Computed values

[GFN1-xTB (tight binding)] Al3 As1 Ga3 P5 in P1, sheared by +4.5% between the [100] and [001] axes: E_strained − E_unstrained = 6.489 meV per atom, shear stress τ = 2.143 GPa
[PET-OMAD-S (machine-learned potential)] Sc2 Se1 Te2 in P-6m2, under biaxial strain of -2% in the (0001) plane: E_strained − E_unstrained = 11.36 meV per atom, avg. in-plane stress (+ = tension) = -3.209 GPa